formula, space group, functional, remark, result
Nd2Pt2Pb, P4/mbm, PBE, 4f moments left out, magnetic moment per atom 0.00 μB per atom
orthorhombic AsPO4, Pnma, an optimally tuned hybrid (PBE-based), -, tuned short-range exact-exchange mixing parameter 33.6 %; ⟨r²⟩ − ⟨r⟩² of the Wannier function used for tuning 0.97 Å²